| Formula | Space group | System | Method | Remark | Result |
|---|---|---|---|---|---|
| Tl2Ru2O7 pyrochlore | - | - | DFT-r2SCAN | - | shear modulus 82 GPa; Young's modulus 212 GPa |
| NaLaScTaO6 | Pc, monoclinic | - | DFT (LDA) | - | density 6.60 g/cm³; energy above competing phases 0 meV/atom |
| RbPbAt3 | R3c | (01-12) surface | r²SCAN+rVV10 | perhaps lowered by a distortion | surface energy 0.18 J/m2 |
| Na5Cd12In12 | I-43m, cubic | - | DFT-r2SCAN | - | shear modulus 13 GPa; Young's modulus 35 GPa |
| LuBiTeO6 | P2_12_12_1, orthorhombic | - | DFT-r2SCAN | - | energy above competing phases 31 meV/atom |
| Mg2CuAl3 | P63/mmc | - | linear response in r²SCAN | - | electron-phonon coupling λ in r2SCAN 0.37 |
| La2BiO2 | I4/mmm | (105) surface | DFT-r2SCAN | perhaps lowered by a distortion | surface energy 0.81 J/m2 |
| tetragonal Nb5Ge3 | - | - | DFT-r2SCAN | - | bulk modulus 190 GPa |